Calculated properties

At the PBEsol level, PdNiGeSi (space group Pm) shows a mean density of states in a window of roughly ±0.2 eV centred on EF of 0.294 states/eV per atom.